First-principles data

When CoRh2Pt6 (C2/m) is calculated with r2SCAN, the mean Bader basin volume (Co) is 10.1 Å³, the mean Bader basin volume (Rh) is 13.9 Å³ and the mean Bader basin volume (Pt) is 15.7 Å³.
We ran r2SCAN on F6 Pt1 Zn1 (R-3, No. 148) and found that its mean Bader basin volume (Zn) is 8.4 Å³, its mean Bader basin volume (Pt) is 12.1 Å³ and its mean Bader basin volume (F) is 13.0 Å³.
When Ba1 Bi2 In1 (P4/mmm, No. 123) is calculated with r2SCAN+rVV10, the mean Bader basin volume (Ba) is 26.5 Å³, the mean Bader basin volume (In) is 29.7 Å³ and the mean Bader basin volume (Bi) is 37.1 Å³.
When H6 Li1 Na2 Rh1 (P-3m1, No. 164) is calculated with r2SCAN, the mean Bader basin volume (Na) is 10.2 Å³, the mean Bader basin volume (Li) is 3.6 Å³, the mean Bader basin volume (Rh) is 18.3 Å³ and the mean Bader basin volume (H) is 12.0 Å³.
We ran r2SCAN on Ag4 Rb2 S3 (C2/m, No. 12) and found that its mean Bader basin volume (Rb) is 27.5 Å³, its mean Bader basin volume (Ag) is 19.7 Å³ and its mean Bader basin volume (S) is 28.2 Å³.
When Ta6W5Mo (Immm) is calculated with r2SCAN, the mean Bader basin volume (Ta) is 14.8 Å³, the mean Bader basin volume (W) is 19.0 Å³ and the mean Bader basin volume (Mo) is 17.3 Å³.
When BaNi5Sb2 (Immm) is calculated with r2SCAN, the mean Bader basin volume (Ba) is 23.3 Å³, the mean Bader basin volume (Ni) is 14.1 Å³ and the mean Bader basin volume (Sb) is 22.5 Å³.
When Heusler Au2ZrIn (Fm-3m) is calculated with r2SCAN, the mean Bader basin volume (Au) is 23.1 Å³, the mean Bader basin volume (Zr) is 14.0 Å³ and the mean Bader basin volume (In) is 17.4 Å³.
We ran r2SCAN on Fe6 Ga6 La1 (Immm, No. 71) and found that its mean Bader basin volume (La) is 19.6 Å³, its mean Bader basin volume (Fe) is 13.1 Å³ and its mean Bader basin volume (Ga) is 15.8 Å³.
We ran r2SCAN on Pt2InGe (Pbcm) and found that its mean Bader basin volume (Pt) is 21.2 Å³, its mean Bader basin volume (In) is 17.5 Å³ and its mean Bader basin volume (Ge) is 13.9 Å³.
We ran r2SCAN+U on perovskite YbNiO3 (P21/c, No. 14) and found that its mean Bader basin volume (Yb) is 11.6 Å³, its mean Bader basin volume (Ni) is 7.3 Å³ and its mean Bader basin volume (O) is 11.0 Å³.
When Au8 Ga2 Si1 (C2/m, No. 12) is calculated with r2SCAN, the mean Bader basin volume (Au) is 20.2 Å³, the mean Bader basin volume (Ga) is 12.8 Å³ and the mean Bader basin volume (Si) is 11.0 Å³.
We ran r2SCAN on Al1 In1 Sc2 (P4/mmm, No. 123) and found that its mean Bader basin volume (Sc) is 13.3 Å³, its mean Bader basin volume (In) is 29.5 Å³ and its mean Bader basin volume (Al) is 27.0 Å³.
When C15H15N3S (P-1, No. 2) is calculated with r2SCAN+rVV10, the mean Bader basin volume (C) is 10.6 Å³, the mean Bader basin volume (H) is 5.9 Å³, the mean Bader basin volume (N) is 12.7 Å³ and the mean Bader basin volume (S) is 30.0 Å³.
When Al3 Au2 Ca3 (Pnma, No. 62) is calculated with r2SCAN, the mean Bader basin volume (Ca) is 15.0 Å³, the mean Bader basin volume (Au) is 39.1 Å³ and the mean Bader basin volume (Al) is 21.2 Å³.
We ran r2SCAN on K2 Ni3 Se4 (Fddd, No. 70) and found that its mean Bader basin volume (K) is 22.0 Å³, its mean Bader basin volume (Ni) is 15.0 Å³ and its mean Bader basin volume (Se) is 30.3 Å³.
We ran r2SCAN+rVV10 on Ga1 N5 O14 (C2, No. 5) and found that its mean Bader basin volume (Ga) is 7.6 Å³, its mean Bader basin volume (N) is 5.6 Å³ and its mean Bader basin volume (O) is 14.4 Å³.
When Ba1 Cr1 F8 In2 (P-1, No. 2) is calculated with r2SCAN+U, the mean Bader basin volume (Ba) is 23.6 Å³, the mean Bader basin volume (In) is 16.7 Å³, the mean Bader basin volume (Cr) is 13.4 Å³ and the mean Bader basin volume (F) is 15.4 Å³.
We ran r2SCAN on Au6 Mn1 Zn5 (P2/m, No. 10) and found that its mean Bader basin volume (Mn) is 11.0 Å³, its mean Bader basin volume (Au) is 20.2 Å³ and its mean Bader basin volume (Zn) is 11.4 Å³.
When Ru3 Si2 V1 (P4/mmm, No. 123) is calculated with r2SCAN, the mean Bader basin volume (V) is 9.3 Å³, the mean Bader basin volume (Ru) is 15.8 Å³ and the mean Bader basin volume (Si) is 9.7 Å³.
When Ag9 Hf1 (C2/m, No. 12) is calculated with r2SCAN, the mean Bader basin volume (Hf) is 14.5 Å³ and the mean Bader basin volume (Ag) is 17.9 Å³.
When Cu9 Y3 Zn2 (Immm, No. 71) is calculated with r2SCAN, the mean Bader basin volume (Y) is 15.2 Å³, the mean Bader basin volume (Cu) is 16.1 Å³ and the mean Bader basin volume (Zn) is 15.1 Å³.
When Br6 Li1 Na1 Zn2 (C2/c, No. 15) is calculated with r2SCAN+rVV10, the mean Bader basin volume (Na) is 9.2 Å³, the mean Bader basin volume (Li) is 4.0 Å³, the mean Bader basin volume (Zn) is 13.9 Å³ and the mean Bader basin volume (Br) is 37.8 Å³.
We ran r2SCAN+rVV10 on Ca1 O6 Se2 Tl2 (C2/m, No. 12) and found that its mean Bader basin volume (Tl) is 28.1 Å³, its mean Bader basin volume (Ca) is 12.0 Å³, its mean Bader basin volume (Se) is 14.9 Å³ and its mean Bader basin volume (O) is 15.5 Å³.